Computed values

- SnBiBS4 [P2_1], (100)-oriented surface, terminated by a half-occupied layer of S, with B beneath: r2SCAN+rVV10 surface energy 0.27 J/m2
- MgNb2O4 [Pbcm], (110) surface, ending in 2 Nb over 3 O, from the bulk band edges: r2SCAN electron affinity 2.72 eV
- C10H18N2O7 [Pc], (010)-oriented surface, terminated by H (out of CHO), with O (out of CO), HO (out of H2O), H (out of H2O), CH, C (out of CO), CO (out of CHO) and C beneath, from the bulk band edges: HSE06 electron affinity 1.10 eV
- YSc3(BO3)4 [R32], (11-23) surface, ending in O over 3 O, from the bulk band edges: r2SCAN ionization energy 7.12 eV
- CrCoY2O6 [P2_1/c], (11-3)-oriented surface, terminated by 3 O, with O beneath, from the bulk band edges: HSE06 ionization energy 6.81 eV
- Al16Pd7Sc6 [Fm-3m], (100)-oriented surface, terminated by 4 Al, with Sc beneath and, on the other side, terminated by 4 Al, with Sc4Pd3 beneath: r2SCAN mean surface energy 1.56 J/m², mean tensile surface stress averaged over directions 0.5 N/m
- rutile stannic oxide [P4_2/mnm], bromine-on-oxygen substitution (Br_O): DD-RSH-CAM (remark: further charges may be stable) transition level below conduction band (+1/0) 0.03 eV
- shandite-type Sn2Rh3S2, (0001)-oriented surface, terminated by a half-occupied layer of Sn, with S beneath: r2SCAN surface energy 0.53 J/m2
- SnBeAsP [I2_12_12_1], carbon-on-arsenic substitution (C_As): DD-RSH-CAM transition level above valence band (0/-1) 0.03 eV, transition level below conduction band (0/-1) 1.38 eV
- CdGeP0.208As1.792 [I-42d], random substitutional alloy: HSE06 theoretical gap bowing 0.14 eV
- pyrochlore-type lanthanum zirconate, fluorine-on-oxygen substitution (F_O), site 48f at 0.42 0.12 0.12, in the growth that favours it most: r2SCAN with HSE06 band edges formation energy with Fermi level at valence band top (charge +1) -4.14 eV
- Bi3SbS6 [P2_1/m], (001)-oriented surface, S-terminated, with Bi beneath, from the bulk band edges: HSE06 ionization energy 5.73 eV
- Ag4CaSb2 [R-3m], (10-11)-oriented surface, terminated by a half-occupied layer of Sb, with Ag beneath: r2SCAN mean surface energy 0.75 J/m², mean tensile surface stress averaged over directions 0.6 N/m
- GeAs2O4 [P2_1/c], nitrogen-on-oxygen substitution (N_O), site 4e at 0.17 0.23 0.81: r2SCAN with HSE06 band edges transition level above valence band (0/-1) 1.48 eV, transition level below conduction band (0/-1) 2.50 eV
- baddeleyite (zirconium dioxide), zirconium monovacancy adjacent to a chlorine-on-oxygen substitution (V_Zr–Cl_O): HSE06 (remark: Cl_O–v_Zr can rearrange into a lower defect) metastable transition level above valence band (-1/-2) 2.39 eV, metastable transition level below conduction band (-1/-2) 2.82 eV, metastable transition level above valence band (-2/-3) 1.64 eV, metastable transition level below conduction band (-2/-3) 3.56 eV
- Sn2MoNb5 [P-4m2], (100)-oriented surface, Nb-terminated, with NbMoSn beneath: r2SCAN work function 3.59 eV
- Sn2MgO3 [Pnma], fluorine-on-oxygen substitution (F_O), site 4c at 0.04 0.25 0.27, in the growth that favours it most: r2SCAN with HSE06 band edges (remark: further charges may be stable) formation energy with Fermi level in mid gap 0.87 eV
- W2GaLiO8 [P2/c], fluorine-on-oxygen substitution (F_O), site 4g at 0.37 0.38 0.43: r2SCAN with HSE06 band edges unpaired electrons (charge +1) 0.00, unpaired electrons (charge 0) 1, unpaired electrons (charge -1) 0.00
- Al2SeS2 [I41md], (100) surface, ending in Al over half a plane of S and Al2Se2S2: r2SCAN+rVV10 outer atoms move out from slab middle (Al) -1.56 Å
- HgRb2O2 [I4/mmm], (110)-oriented surface, HgRb2O2-terminated, with HgRb2O2 beneath: r2SCAN filled surface states above valence top 0.17 eV, tensile surface stress averaged over directions 0.4 N/m
- ThP2O7 [Pa-3], (210) surface, ending in half a plane of ThO over O, from the bulk band edges: r2SCAN electron affinity 1.71 eV
- CaSn(BO3)2 [R-3], O vacancy: r2SCAN with HSE06 band edges (remark: further charges may be stable) transition level above valence band (+2/0) 3.10 eV, transition level below conduction band (+2/0) 2.78 eV
- RuSi4P4 [P1], Ru vacancy: HSE06 (remark: further charges may be stable) transition level above valence band (0/-1) 1.24 eV, transition level below conduction band (0/-1) 1.00 eV, transition level above valence band (-1/-2) 1.55 eV, transition level below conduction band (-1/-2) 0.69 eV
- ZnBeGe2As4 [I-4], (001)-oriented surface, terminated by a half-occupied layer of As, with ZnGe beneath, from the bulk band edges: r2SCAN electron affinity 4.24 eV
- Ga2Zn3CdAg2S8 [P1], (011)-oriented surface, AgS-terminated, with CdS beneath, from the bulk band edges: HSE06 electron affinity 3.92 eV
- ordered Mg0.5Zn0.5Se [R3m], lithium-on-zinc substitution (Li_Zn): r2SCAN+rVV10 with HSE06 band edges (remark: further charges may be stable) unpaired electrons (charge 0) 1, unpaired electrons (charge -1) 0.00
- Al4SiC4 [P6_3mc], antisite silicon on the aluminum sublattice (Si_Al), site 2a at 0 0 0: r2SCAN with HSE06 band edges (remark: further charges may be stable) transition level above valence band (+1/0) 1.91 eV, transition level below conduction band (+1/0) 0.02 eV
- La2OSeF2 [R-3m], lanthanum monovacancy (V_La), site 6c at 0 0 0.13: HSE06 (remark: further charges may be stable) transition level above valence band (+1/-3) 1.09 eV, transition level below conduction band (+1/-3) 2.67 eV
- BiAgCa [P6_3mc], promethium-on-calcium substitution (Pm_Ca): HSE06 (remark: 4f levels left out) transition level above valence band (+1/0) 0.13 eV, transition level below conduction band (+1/0) 0.00 eV
- SnO [P4/nmm], W migration by the interstitial mechanism, tetragonal, charge +2, unpaired electrons: 2: HSE06 (remark: The search reached its limit of time before it had tried every likely hop, so a lower path is likelier than usual; r2SCAN's barrier changed by +0.36 eV from the smaller supercell to the larger, so it may not be converged in the cell's size; If the spin changes on the way, to 0 unpaired electrons, the barrier in r2SCAN could be as low as 2.15 eV; If the spin changes on the way, to 0 unpaired electrons, the barrier in HSE06 could be as low as 2.08 eV) migration barrier (within the (0 0 1) plane) 2.47 eV
- Ag2HgGeTe2S2 [C2], self-trapped hole: r2SCAN+rVV10 (remark: no self-trapped carrier was found) trapping energy 0.00 eV
- zinc cyanamide (ZnCN2) [I-42d], silicon-on-nitrogen substitution (Si_N), in equilibrium with the phases into which the crystal would decompose: r2SCAN with HSE06 band edges (remark: further charges may be stable) formation energy with Fermi level in mid gap 6.65 eV